formula; space group; case; method; remark; result
cubic CoSi2; Fm-3m; V_{Co}^{0} center, μ_Co taken from the elemental phase; r2SCAN; not checked against measurements; E_form 2.1 eV
W(NtBu)2(NMe2)2 adsorbed on Ge(100)-(2×1), with one H on each dimer atom; -; undissociated, 0.39 molecules/nm²; r²SCAN+rVV10; not checked against measurements; adsorption energy (negative if bound) -0.73 eV
bare monoclinic HfO2(001); -; "C atom (in C6H16NSi; bonded to 3 H and C; one of 4 alike) of reacted SiH3(NiPr2) (split into C6H16NSi (on Hf and O) and H (on Hf)), coverage 0.95 per nm²"; PBEsol ΔSCF on r²SCAN+rVV10 geometries; "its lab check passed, but had no case like this; the surface is metastable, as it has a lower form; other products may be lower"; C 1s core ionization energy (relative to the vacuum level of the surface with no adsorbate, calibrated using one experimental peak) 290.28 eV
P at the Cu(111)/Ti(0001) coincidence interface; -; area per solute 0.66 nm², surface cell ratio 4:3, relative rotation 30°, residual Ti strain -0.6% / -0.6%; r2SCAN; "not checked against measurements; an idealized interface, with no sites tried inside the Ti"; E_seg at the most favorable segregation site, relative to a substitutional site in bulk Cu (negative if bound) -0.74 eV
wurtzite AlN; P6_3mc; (Zr_{Al}–Zr_{Al}) defect complex, charge -2, atom: Zr with 5 N at 2.10 to 2.64 Å, part of the defect; r²SCAN ΔSCF; such values missed their lab check, which had only other elements; initial-state Zr 3d binding-energy shift with respect to the Zr_Al defect with charge +1 -3.99 eV
cubic Sc2O3; Ia-3; V_{Sc} center, 6-fold O-coordinated Sc site, mean distance 2.12 Å, total magnetic moment 1 μB for q = -2 and 0 μB for q = -3; HSE06 + one-dimensional multiphonon theory; "one charge is never the lowest (negative U); the carrier changes its orbital on the way; from an extrapolated curve; other routes probably dominate; such values missed their lab check badly, and real capture can be far faster"; "hole capture cross section by direct multiphonon emission at 300 K for the defect in charge state -3 2.7e-15 cm²; hole capture cross section by direct multiphonon emission at 150 K for the defect in charge state -3 5e-15 cm²; hole capture cross section by direct multiphonon emission at 450 K for the defect in charge state -3 2e-15 cm²; direct multiphonon hole capture coefficient at 300 K for the defect in charge state -3 1.2e-08 cm³/s; activation energy of the hole capture cross section near 300 K for charge state -3 -0.02 eV"
reaction Ir(Me-amd)(CO)2* → Ir(Me-amd)(CO)* + CO* on Ir(111) precovered with 7.4 Si per nm²; -; 1.61 nm² cell, Me-amd: N,N'-dimethylacetamidinate; harmonic transition-state theory on RPBE//rev-vdW-DF2; "the barrier may be far too high, as the path may not begin at the reactant's lowest pose; may be too fast, as any rise to the separated fragments isn't counted"; log10 of the reactive sticking probability at 300 °C -8.7
cubic TiC; Fm-3m; Ga dissolved, chemical potentials bounded by the elemental phases or spontaneous vacancy formation, competing compounds not considered; PBEsol on r²SCAN geometries; not checked against measurements; "equilibrium interstitial diffusion activation energy Q in the Ti-rich limit, measured from its lowest-energy site 6.42 eV; equilibrium interstitial diffusion activation energy Q in the C-rich limit, measured from its lowest-energy site 5.75 eV"